| Crystal | Case | Theory | Remark | Result |
|---|---|---|---|---|
| P vacancy with added H near the interface of Al₂O₃ on In-terminated InP(001) | 2.0 Å into InP from interface 1 (cation-terminated top (001) face of InP, in contact with Al₂O₃) | DFT (r2SCAN) | one site in one model; one charge is only metastable; the passivant doesn't stay bonded at the defect; includes a wider rearrangement of the stack; its depth differs with its charge; the same calculation in HSE06 missed its lab check | transition level above valence band of InP (+2/+1) 1.16 eV |
| phosphorus vacancy near the interface of HfO₂ with the In-terminated (001) surface of InP | distance into InP from interface 1 of 8.0 Å, interface 1 being the upper (001) face of InP with cation termination, against HfO₂, neighbours 4 In | HISS | one site in one model; not converged with the cell's size; the same calculation in HSE06 missed its lab check | transition level above valence band of InP (+3/+1) 0.44 eV; transition level above valence band of InP (+1/-1) 1.33 eV |